Simulation summary

Q: What does DFT-PBEsol give for Sc$_2$ZrNiAu$_2$Al$_3$ (Amm2)?
A: The lowest optical phonon at the zone centre (negative if imaginary) is 99.99 cm⁻¹.

Q: What does SevenNet-0 (machine-learned potential) give for Y2Ni2Te (P-6m2)?
A: The lowest optical phonon at the zone centre (negative if imaginary) is 85.53 cm⁻¹.

Q: What does DFT-PBEsol give for Mn$_5$Fe$_2$ (C2/c)?
A: The lowest optical phonon at the zone centre (negative if imaginary) is 154.2 cm⁻¹.

Task: estimate the DFT-PBEsol result for Mg4Pd5Bi (P4/mmm).
Answer: lowest optical phonon at the zone centre (negative if imaginary) 46.25 cm⁻¹

Task: estimate the DFT-PBEsol result for CoNi$_2$Zn (I4/mmm).
Answer: lowest optical phonon at the zone centre (negative if imaginary) 199.3 cm⁻¹

Task: estimate the DFT-PBEsol result for Mg$_5$TiIr$_6$ (Immm).
Answer: lowest optical phonon at the zone centre (negative if imaginary) 63.77 cm⁻¹

Task: estimate the DFT-PBEsol result for HfTiMoPd (P4mm).
Answer: lowest optical phonon at the zone centre (negative if imaginary) 102.8 cm⁻¹

Q: What does DFT-PBEsol give for MnFeHfSi$_2$ (I$\bar{4}$m2)?
A: The lowest optical phonon at the zone centre (negative if imaginary) is 136.9 cm⁻¹.

Q: What does rVV10 give for Cd$_2$SnBr$_6$ (C2/m)?
A: The lowest optical phonon at the zone centre (negative if imaginary) is 24.98 cm⁻¹.

Q: What does EAM (force field) give for Ag$_3$Cu$_4$ (Cm)?
A: The lowest optical phonon at the zone centre (negative if imaginary) is 75.90 cm⁻¹.

Task: estimate the PET-OMat-S+D3(BJ) (machine-learned potential) result for Sn2SSe3 (P-1).
Answer: lowest optical phonon at the zone centre (negative if imaginary) 71.27 cm⁻¹

Q: What does DFT-PBEsol give for W$_4$C$_3$ (R$\bar{3}$m)?
A: The lowest optical phonon at the zone centre (negative if imaginary) is 58.55 cm⁻¹.

Q: What does SevenNet-0 (machine-learned potential) give for Zr$_2$AgZn$_6$ (P6/mmm)?
A: The lowest optical phonon at the zone centre (negative if imaginary) is 47.48 cm⁻¹.

Q: What does PET-MAD-S 1.6 (machine-learned potential) give for NbAuAl (I4mm)?
A: The lowest optical phonon at the zone centre (negative if imaginary) is 99.93 cm⁻¹.

Task: estimate the MACE-MPA-0 (machine-learned potential) result for YWN$_2$ (Pnma).
Answer: lowest optical phonon at the zone centre (negative if imaginary) 75.66 cm⁻¹

Q: What does PET-OMat-S (machine-learned potential) give for HfCo2P2 (P-3m1)?
A: The lowest optical phonon at the zone centre (negative if imaginary) is 142.1 cm⁻¹.

Q: What does SevenNet-0 (machine-learned potential) give for Ga$_2$Ge$_2$O$_7$ (C2/m)?
A: The lowest optical phonon at the zone centre (negative if imaginary) is -58.56 cm⁻¹.

Task: estimate the DFT-r2SCAN result for Hf2TiCrC4 (C2/m).
Answer: lowest optical phonon at the zone centre (negative if imaginary) 151.1 cm⁻¹

Task: estimate the MACE-MPA-0 (machine-learned potential) result for SrNiCu$_2$ (R$\bar{3}$m).
Answer: lowest optical phonon at the zone centre (negative if imaginary) 71.27 cm⁻¹

Q: What does PET-OMat-S (machine-learned potential) give for Sc2SiS (R-3m)?
A: The lowest optical phonon at the zone centre (negative if imaginary) is 183.9 cm⁻¹.

Task: estimate the PET-MAD-S 1.6 (machine-learned potential) result for ZrGa$_2$Al$_3$ (C2/c).
Answer: lowest optical phonon at the zone centre (negative if imaginary) 65.20 cm⁻¹

Q: What does PET-OMAD-S (machine-learned potential) give for Mg$_2$CdN$_2$ (I4/mmm)?
A: The lowest optical phonon at the zone centre (negative if imaginary) is 137.4 cm⁻¹.

Task: estimate the PET-OMat-S (machine-learned potential) result for MgLaRhSi2 (I-4m2).
Answer: lowest optical phonon at the zone centre (negative if imaginary) 117.1 cm⁻¹

Q: What does PET-MAD-S 1.6 (machine-learned potential) give for RhPtPd$_2$Ga$_2$ (Pmc2$_1$)?
A: The lowest optical phonon at the zone centre (negative if imaginary) is 72.84 cm⁻¹.